freestanding (001)-oriented Hf0.5Zr0.5O2 thin film 5 cation layers thick, cut from the ferroelectric orthorhombic Pca2_1 phase, bulk polarization along c, layer-by-layer Hf/Zr ordering, no adsorbates, face labels follow the as-cut polarization / HSE06 on r2SCAN+rVV10 geometries (remark: not checked against measurements; the film left that phase as it relaxed, and what it became depends on the search) / slab energy in excess of the bulk crystal divided by the total area of both surfaces: 1.427 J/m² / excess energy over the monoclinic bulk crystal (space group P21/c): 538.1 meV per cation / vacuum level (VL) offset of the +P face with respect to the −P face: 0.04 eV
a free-standing (111) film of 5 cation layers cut from non-polar orthorhombic (Pbcn) ZrO2, indexed on a 5.0 × 5.6 × 5.2 Å cell, in-plane lattice relaxed, with areas as cut, bare / r2SCAN+rVV10 (remark: not checked against measurements; the Pbcn crystal isn't quite a minimum; the film left that phase as it relaxed, and what it became depends on the search) / slab energy in excess of the bulk crystal divided by the total area of both surfaces: 0.830 J/m² / excess energy over the monoclinic bulk crystal (space group P21/c): 392.1 meV per cation / abs. face-to-face vacuum-level offset: 0.00 eV
a free-standing (111) film of 2 cation layers cut from polar orthorhombic (Pca21) HfO2, polar axis c, with 4 × (O replaced by 2 F) on each face per 45 Å² cell, faces named by its polarization as cut / r2SCAN+rVV10 (remark: not checked against measurements; the film left that phase as it relaxed, and what it became depends on the search; the phase may yet survive in DFT) / excess energy normalised to surface area, averaged over both sides, taking the crystal and free HF and H2O at 0 K as zero: -0.998 J/m² / ΔE vs. bulk m-phase (P21/c) and free HF and H2O at 0 K: -654.6 meV per cation / surface reaction energy for HF on the bare film, per O swapped for 2 F with H2O eliminated (negative if downhill): -1.823 eV / vacuum level (VL) offset of the +P face with respect to the −P face: -0.26 eV